SrPt$_5$ in P6/mmm, no. 191
functional: DFT (PBEsol)
electronic density of states near the Fermi level (within about 0.2 eV): 0.584 states/eV per atom

L12 PtAu$_3$, [111] axis strained uniaxially by -0.5%
functional: r2SCAN meta-GGA
remark: doubtful: the k-mesh, or the interpolation on it, may be too coarse
electronic density of states near the Fermi level (within about 0.2 eV): 0.438 states/eV per atom
mean magnitude of the group velocity on the Fermi surface: 7.204 10⁵ m/s

Na2PdAgF6 in Fm-3m
functional: r2SCAN+SOC
electronic density of states near the Fermi level (within about 0.2 eV): 0.383 states/eV per atom

2H-Ag
functional: WC+SOC
electronic density of states near the Fermi level (within about 0.2 eV): 0.288 states/eV per atom
mean magnitude of the group velocity on the Fermi surface: 12.99 10⁵ m/s

CoNi$_2$Si$_6$ in P$\bar{3}$m1, no. 164, biaxial ε$_∥$ = +1.5%, (0001) plane
functional: revPBE
electronic density of states near the Fermi level (within about 0.2 eV): 0.224 states/eV per atom
average in-plane stress (σ$_{xx}$ + σ$_{yy}$)/2 (tensile > 0): 4.495 GPa

VNbO$_4$ in Cmmm, no. 65, at the lattice parameters of TaNbO$_4$
functional: DFT (PBEsol)
electronic density of states near the Fermi level (within about 0.2 eV): 0.530 states/eV per atom
spin polarisation of the electronic states near the Fermi level: 78.04 %
largest local magnetic moment (spin contribution): 1.433 μ_B

SnSi$_3$CGe$_3$ in Pmm2, no. 25, biaxial ε$_∥$ = -1.2%, (001) plane
functional: rSCAN
electronic density of states near the Fermi level (within about 0.2 eV): 0.102 states/eV per atom

Ag2ZnSnO4 in P-3m1
functional: DFT (PBE)
electronic density of states near the Fermi level (within about 0.2 eV): 0.603 states/eV per atom

Sn$_2$SiO$_2$ in I$\bar{4}$m2, no. 119
functional: PBE+D3(BJ)
electronic density of states near the Fermi level (within about 0.2 eV): 0.347 states/eV per atom

ordered Cd$_{0.5}$Hg$_{0.5}$S in P4/mmm, no. 123
functional: DFT (PBEsol)
electronic density of states near the Fermi level (within about 0.2 eV): 0.266 states/eV per atom
mean magnitude of the group velocity on the Fermi surface: 5.495 10⁵ m/s

cubic BaNbO$_3$, [110], [001] shear strain component = +3%
functional: DFT (PBEsol)
electronic density of states near the Fermi level (within about 0.2 eV): 0.246 states/eV per atom
E$_{strain}$: 3.033 meV per atom
shear stress component: 2.423 GPa

TaNiAl$_2$ in I4/mmm, no. 139
functional: WC
electronic density of states near the Fermi level (within about 0.2 eV): 0.867 states/eV per atom
mean magnitude of the group velocity on the Fermi surface: 2.577 10⁵ m/s

Zn$_3$CTe in Pmmm, no. 47
functional: DFT-LDA
electronic density of states near the Fermi level (within about 0.2 eV): 0.211 states/eV per atom

HfZrNbN$_3$ in Imm2, no. 44, at the lattice parameters of HfTiNbN$_3$
functional: r2SCAN meta-GGA
electronic density of states near the Fermi level (within about 0.2 eV): 0.293 states/eV per atom

Ni$_2$InBi in Pmm2, no. 25, at 4 GPa
functional: DFT (PBEsol)
electronic density of states near the Fermi level (within about 0.2 eV): 0.414 states/eV per atom
mean magnitude of the group velocity on the Fermi surface: 5.361 10⁵ m/s

AgZn in R-3m
functional: vdW-DF-cx
electronic density of states near the Fermi level (within about 0.2 eV): 0.276 states/eV per atom

SrRh$_2$P$_2$ in I4/mmm, no. 139
functional: DFT (PBE)
electronic density of states near the Fermi level (within about 0.2 eV): 0.650 states/eV per atom
direction-averaged ω$_p$: 4.209 eV
basal-plane Drude plasma energy ħω_p: 4.293 eV
intraband plasma energy for polarisation parallel to the c axis: 4.036 eV
directionally averaged resistivity–mean free path product: 13.81 10⁻¹⁶ Ω m²
basal-plane ρλ: 12.79 10⁻¹⁶ Ω m²

W$_2$Nb$_3$ in Fmmm, no. 69, biaxial ε$_∥$ = -1%, (001) plane
functional: DFT (PBEsol)
electronic density of states near the Fermi level (within about 0.2 eV): 0.744 states/eV per atom
E$_{strain}$: 3.392 meV per atom
average in-plane stress (σ$_{xx}$ + σ$_{yy}$)/2 (tensile > 0): -3.197 GPa

Ag2As2S3Te3 in Cm
functional: DFT (PBE)
electronic density of states near the Fermi level (within about 0.2 eV): 0.359 states/eV per atom

B2 RuHf
functional: DFT (PBEsol)
electronic density of states near the Fermi level (within about 0.2 eV): 0.230 states/eV per atom
mean magnitude of the group velocity on the Fermi surface: 7.217 10⁵ m/s
shear modulus (VRH average): 105.0 GPa
modulus of elasticity (Hill average): 271.2 GPa
C$_{11}$: 406.4 GPa
C$_{12}$: 121.6 GPa

RuNiCo$_3$ in I4mm, no. 107
functional: DFT (PBE)
remark: doubtful
electronic density of states near the Fermi level (within about 0.2 eV): 1.504 states/eV per atom

MoSiC$_2$ in P6$_3$mc, no. 186
functional: DFT (PBE)
electronic density of states near the Fermi level (within about 0.2 eV): 0.347 states/eV per atom

TaMoSe4, sheet, -1% uniaxial strain in its plane, at right angles to a shortest lattice vector
functional: DFT-LDA
electronic density of states near the Fermi level (within about 0.2 eV): 0.619 states/eV per atom
E$_{strain}$: 1.002 meV per atom
2D uniaxial stress σ (positive in tension): -0.961 N/m

α-AuO$_2$F$_6$, [100] axis strained uniaxially by -3%
functional: rev-vdW-DF2
remark: doubtful: the average over energy may be far from the value at the Fermi level itself, and can even change the other way
electronic density of states near the Fermi level (within about 0.2 eV): 0.954 states/eV per atom

Pt2GeNi in Pmn21, on the lattice of Pt2GeSi
functional: DFT (PBE)
electronic density of states near the Fermi level (within about 0.2 eV): 0.872 states/eV per atom

CdGePAs in R3m
functional: DFT (PBE)
electronic density of states near the Fermi level (within about 0.2 eV): 0.360 states/eV per atom
mean magnitude of the group velocity on the Fermi surface: 3.729 10⁵ m/s

TiMnSi$_2$ in Pmn2$_1$, no. 31
functional: DFT-LDA
electronic density of states near the Fermi level (within about 0.2 eV): 0.669 states/eV per atom
spin polarisation of the electronic states near the Fermi level: 35.74 %
largest local magnetic moment (spin contribution): 0.802 μ_B

Ge$_2$Ga$_2$Te$_5$ in P$\bar{3}$m1, no. 164, biaxial ε$_∥$ = -2.4%, (0001) plane
functional: DFT-LDA
remark: doubtful: the k-mesh, or the interpolation on it, may be too coarse
electronic density of states near the Fermi level (within about 0.2 eV): 0.415 states/eV per atom

GaGe in F$\bar{4}$3m, no. 216
functional: vdW-DF-cx
electronic density of states near the Fermi level (within about 0.2 eV): 0.599 states/eV per atom
mean magnitude of the group velocity on the Fermi surface: 7.413 10⁵ m/s

Cr$_3$MoN$_2$ in Imm2, no. 44, at the lattice parameters of Ti$_3$MoN$_2$
functional: DFT (PBEsol)
remark: doubtful
electronic density of states near the Fermi level (within about 0.2 eV): 0.843 states/eV per atom

VSn$_2$ in P6$_4$22, no. 181, [0001] axis strained uniaxially by +3.6%
functional: PW91
electronic density of states near the Fermi level (within about 0.2 eV): 0.657 states/eV per atom
spin polarisation of the electronic states near the Fermi level: 23.60 %
largest local magnetic moment (spin contribution): 0.744 μ_B

NbN in P6$_3$/mmc, no. 194, at the lattice parameters of HfN
functional: r2SCAN meta-GGA
electronic density of states near the Fermi level (within about 0.2 eV): 0.265 states/eV per atom